DFT results

Crystal	Symmetry	Case	Functional	Remark	Result
ordered PtS0.5Te0.5	-	freestanding sheet, bilayer, one layer rotated by 180°, S directly above Te	PBE+D3(BJ)	doubtful	work function 4.5 eV
ordered Si0.5Sn0.25Ge0.25	Pmm2	1/1 superlattice	PBEsol	-	volume 24 Å³/atom
GeSb2Se4	-	freestanding sheet	r2SCAN	-	computed smallest direct gap 0.507 eV
Se4TiW	P-6m2	-	r2SCAN+D3(BJ)	-	density 7.139 g/cm³; mean distance to the nearest neighbour 2.543 Å; lattice constant a 3.381 Å; lattice constant c 12.86 Å; mean distance from W to its 6 nearest neighbours 2.547 Å
Al2As2GaN2Sb	P3m1	2/2 superlattice	PBEsol	-	computed band gap 0.0 eV
Ti2CuRuNi2Al2	P4mm	2 + 2 superlattice	LDA	-	density of states within about 0.4 eV of the Fermi level 0.637 states/eV per atom; largest spin moment on one atom 0.001 μB
Cd2MnNiS4	P3m1	1/1 superlattice	SevenNet-0 (machine-learned potential)	-	energy of formation -0.5 eV/atom
NbO4Sc	Cmmm	-	r2SCAN	doubtful: it includes the strain energy of another functional's geometry	energy of formation -3.4 eV/atom